We ran r2SCAN on Bi₂FeGaO₆ (space group P1, triclinic) and found that its shear modulus is 46 GPa and its modulus of elasticity in tension is 115 GPa.
We ran r2SCAN+D4 on PuBr₂Cl₂ (space group Cmmm, orthorhombic) and found that its shear modulus is 6 GPa and its modulus of elasticity in tension is 16 GPa.
We ran r2SCAN on GdAs (space group Fm-3m) (remark: the magnetic order is undecided) and found that its net magnetization is 0.00 μ_B/atom.
We ran r2SCAN on NaAlH₄(1 1 4) (space group I4₁/a, tetragonal) and found that its γ_surf is 0.25 J m-2.
We ran HSE06 on Ag₄Hg₃Sn₂Se₉ (space group P1, triclinic) and found that its calculated band gap Eg is 1.00 eV.
We ran DFT (HSE06) on MgNi₄O₈ (space group R3̄m, rhombohedral) and found that its HSE06 starting-point band gap for G0W0 is 1.95 eV.
When SbSiSe₃ (space group R3̄, rhombohedral) is calculated with AFQMC on cohesion (against r2SCAN+rVV10), the auxiliary-field quantum Monte Carlo correction to the cohesive energy is -0.08 eV atom⁻¹.
When Pr₂Co₂SnC (space group Immm, orthorhombic) is calculated with r2SCAN, the bulk modulus B0 is 94 GPa.
When Mn2VAl (space group Fm-3m) is calculated with r2SCAN, the V/N is 13.9 Å³ per atom.
We ran r2SCAN on La₃Si₂ (space group P4/mbm, tetragonal) (remark: the magnetic order is undecided) and found that its net magnetization is 0.15 μ_B/atom.
When NaTeF₅ (space group Pbcm, orthorhombic) is calculated with HSE06, the calculated direct band gap is 6.99 eV.
We ran r2SCAN+rVV10 on InSb₃Se₆ (space group P2₁/m, monoclinic) and found that its shear modulus is 17 GPa and its modulus of elasticity in tension is 42 GPa.
We ran PBEsol+DMFT at 600 K with a fixed double counting, paramagnetic on GdNi₂P₂ (space group I4/mmm, tetragonal) and found that its Eg (DMFT, paramagnetic) is 0.0 eV, its effective mass enhancement from dynamical mean-field theory is 1.18, its linear specific-heat coefficient γ (DMFT, per f.u.) is 4.6 mJ/(mol K²), its max. local √⟨m_z²⟩ (DMFT) is 0.97 μ_B and its max. long-lived local moment mz (DMFT, PM phase) is 0.03 μ_B.
When LiCaBO3 (space group Pbca) is calculated with r2SCAN, the net magnetization is 0.00 μ_B/atom.
When Ba₆N₃Br₂F (space group C2/m, monoclinic) is calculated with HSE06, the calculated direct band gap is 1.95 eV.
We ran r2SCAN on W3CrB3 (space group Cmcm) and found that its density ρ is 14.40 g/cm3, its formation energy with respect to competing phases is 26 meV/atom, its E_coh per atom is 6.91 eV atom⁻¹ and its DOS(EF) is 0.37 per eV per atom.
We ran r2SCAN+U+rVV10 on CrReOF₅·4H₂O (space group P2₁, monoclinic) and found that its V/N is 8.7 Å³ per atom.
We ran r2SCANh on YS₂ (space group P2₁/c, monoclinic) and found that its net magnetization is 0.00 μ_B/atom.
We ran r2SCAN+rVV10 on CuAlTeS (space group I212121) and found that its calculated band gap Eg is 1.15 eV.
We ran r2SCAN on YHf₃N₄ (space group Cmmm, orthorhombic) and found that its E_form is -1.91 eV atom⁻¹.
When Ba2CuF6 (space group Cmce) is calculated with r2SCAN+U, the E_form is -3.46 eV atom⁻¹.
When InAsO₃ (space group R3m, rhombohedral) is calculated with r2SCAN, the density ρ is 5.07 g/cm3, the formation energy with respect to competing phases is 39 meV/atom and the E_coh per atom is 4.28 eV atom⁻¹.
When LiSrGaN₂ (space group C2/m, monoclinic) is calculated with derived from r2SCAN and from the RPA on formation and cohesion (on r2SCAN's orbitals), the ΔEf(RPA) − ΔEf(DFT) is 0.024 eV atom⁻¹.
We ran r2SCAN on FeNiSb₄ (space group P2/m, monoclinic) and found that its bulk modulus B0 is 82 GPa.